First-principles data

Calculations on AgPt4Pd (#123) with r²SCAN yield a closest Ag–Ag contact distance of 2.77 Å, a nearest-neighbour bond length d(Pd–Pt) of 2.77 Å and a closest Pt–Pt contact distance of 2.77 Å. With r²SCAN+rVV10, we obtain for PbEu3I8 (P3m1) a nearest-neighbour bond length d(Eu–I) of 3.23 Å and a nearest-neighbour bond length d(Pb–I) of 3.24 Å. Calculations on YPd4Au5 (C2/m) with r²SCAN yield a nearest-neighbour bond length d(Pd–Au) of 2.69 Å and a nearest-neighbour bond length d(Y–Au) of 2.85 Å. With r²SCAN+rVV10, we obtain for BiAgTl2Cl6 (#14) a nearest-neighbour bond length d(Ag–Cl) of 2.69 Å, a nearest-neighbour bond length d(Bi–Cl) of 2.71 Å and a nearest-neighbour bond length d(Tl–Cl) of 3.18 Å. Calculations on GaNiCoNb (#216) with r²SCAN yield a nearest-neighbour bond length d(Co–Ga) of 2.58 Å, a nearest-neighbour bond length d(Nb–Co) of 2.58 Å and a nearest-neighbour bond length d(Nb–Ni) of 2.58 Å. With r²SCAN+rVV10, we obtain for La2SrTe4 (#122) a nearest-neighbour bond length d(La–Te) of 3.25 Å and a nearest-neighbour bond length d(Sr–Te) of 3.30 Å. With r²SCAN+rVV10, we obtain for BiCe2Cs3Se6 (#12) a nearest-neighbour bond length d(Bi–Se) of 2.98 Å, a nearest-neighbour bond length d(Ce–Se) of 3.00 Å and a nearest-neighbour bond length d(Cs–Se) of 3.59 Å. With r²SCAN, we obtain for KTl(SH)2 (I4/m) a nearest-neighbour bond length d(H–S) of 1.35 Å, a nearest-neighbour bond length d(Tl–S) of 3.17 Å and a nearest-neighbour bond length d(K–S) of 3.24 Å. Calculations on Pt3Co (#166) with r²SCAN yield a nearest-neighbour bond length d(Co–Pt) of 2.60 Å and a closest Pt–Pt contact distance of 2.73 Å. With r²SCAN, we obtain for AcHF4 (#63) a nearest-neighbour bond length d(H–F) of 1.04 Å and a nearest-neighbour bond length d(Ac–F) of 2.48 Å. With r²SCAN, we obtain for LaMgCu (P-62m) a nearest-neighbour bond length d(Mg–Cu) of 2.73 Å and a nearest-neighbour bond length d(La–Cu) of 3.10 Å. With r²SCAN+rVV10, we obtain for InK5Br6 (#12) a nearest-neighbour bond length d(K–Br) of 3.25 Å and a nearest-neighbour bond length d(In–Br) of 3.29 Å. With r²SCAN+rVV10, we obtain for C24H8 (#36) a nearest-neighbour bond length d(C–H) of 1.09 Å and a closest C–C contact distance of 1.22 Å. Calculations on NiK2Cl5 (#107) with r²SCAN+U+rVV10 yield a nearest-neighbour bond length d(Ni–Cl) of 2.23 Å and a nearest-neighbour bond length d(K–Cl) of 3.27 Å. Calculations on Pt5Pd2Co (#139) with r²SCAN yield a nearest-neighbour bond length d(Co–Pt) of 2.72 Å, a closest Pt–Pt contact distance of 2.72 Å and a closest Pd–Pd contact distance of 2.75 Å. Calculations on Pt3ZrMg2 (#123) with r²SCAN yield a nearest-neighbour bond length d(Mg–Pt) of 2.72 Å and a nearest-neighbour bond length d(Zr–Pt) of 2.88 Å. With r²SCAN+U, we obtain for TiNa2O2F (#12) a nearest-neighbour bond length d(Ti–O) of 2.03 Å, a nearest-neighbour bond length d(Na–F) of 2.26 Å and a nearest-neighbour bond length d(Na–O) of 2.40 Å. Calculations on NiHf2Ge2 (#12) with r²SCAN yield a nearest-neighbour bond length d(Ni–Ge) of 2.30 Å and a nearest-neighbour bond length d(Hf–Ge) of 2.72 Å. With r²SCAN, we obtain for IrNi2Mn (#123) a nearest-neighbour bond length d(Mn–Ir) of 2.57 Å and a closest Ni–Ni contact distance of 2.57 Å. With r²SCAN, we obtain for Sr2Ca3Au4 (P21/c) a closest Au–Au contact distance of 2.89 Å, a nearest-neighbour bond length d(Ca–Au) of 3.03 Å and a nearest-neighbour bond length d(Sr–Au) of 3.26 Å. With r²SCAN+rVV10, we obtain for CrCsP2Se6S (#5) a nearest-neighbour bond length d(P–S) of 2.15 Å, a nearest-neighbour bond length d(P–Se) of 2.18 Å, a nearest-neighbour bond length d(Cr–Se) of 2.53 Å and a nearest-neighbour bond length d(Cs–S) of 3.53 Å. With r²SCAN+rVV10, we obtain for Zn(BF4)2 (C2/m) a nearest-neighbour bond length d(B–F) of 1.34 Å and a nearest-neighbour bond length d(Zn–F) of 2.01 Å. Calculations on PuCsHCl6 (#1) with r²SCAN+U yield a nearest-neighbour bond length d(H–Cl) of 1.35 Å, a nearest-neighbour bond length d(Pu–Cl) of 2.54 Å and a nearest-neighbour bond length d(Cs–Cl) of 3.57 Å. With r²SCAN, we obtain for Y3Ru2Rh (P4/mmm) a nearest-neighbour bond length d(Y–Ru) of 2.92 Å and a nearest-neighbour bond length d(Y–Rh) of 2.96 Å.